First-principles data

With rev-vdW-DF2, we obtain for trigonal HfTiSi₂C₄ (space group P3m1, No. 156) a hole effective mass (harmonic mean over directions) of 1.905 m_e.
Calculations on cubic magnesium phosphide (space group Pn3̄m, No. 224) with PW91 yield a hole effective mass (harmonic mean over directions) of 0.635 m_e.
With DFT-PBE, we obtain for monoclinic ScInGa₂B₄N₈ (space group C2, No. 5) (remark: doubtful) a hole effective mass (harmonic mean over directions) of 1.382 m_e.
With PBE+D3(BJ), we obtain for a sheet of Sn7ZnO8 (space group Cm) (2 layers) a hole effective mass (harmonic mean over directions) of 1.860 m_e.
Calculations on a sheet of rhombohedral cadmium chloride (space group R3̄m, No. 166) (2-layer) with DFT (LDA) (remark: doubtful) yield a hole effective mass (harmonic mean over directions) of 1.075 m_e.
Calculations on Li3GaAlInO6 (space group Cm) with DFT-PBE yield a hole effective mass (harmonic mean over directions) of 1.242 m_e and an alloy formation enthalpy from the C2/m parent compounds Li₃GaAl₂O₆ and Li₃GaIn₂O₆ of 22.95 meV/atom.
Calculations on rhombohedral RbKSn₈P₆O₂₄ (space group R3, No. 146) with DFT-PBE yield a hole effective mass (harmonic mean over directions) of 2.188 m_e and an alloy formation enthalpy from the R3c parent compounds KSn₄P₃O₁₂ and RbSn₄P₃O₁₂ of 0.755 meV/atom.
With DFT-r2SCAN, we obtain for monoclinic Na₂AlInSi₄O₁₂ (space group C2, No. 5) a hole effective mass (harmonic mean over directions) of 2.683 m_e.